{"compound": "MnCa2SbO6", "space_group": "P-1, No. 2", "method": "r²SCAN+U", "size of the spin moment per manganese atom with spin-orbit interaction included [μB]": 3.35}